First-principles data

We ran GLLB-SC on corundum-type diindium trisulfide and found that its calculated Eg (direct) is 1.898 eV. Experiment gives In2S3 (β, I41/amd) a smallest direct gap of 2.03 eV (300 K, optical).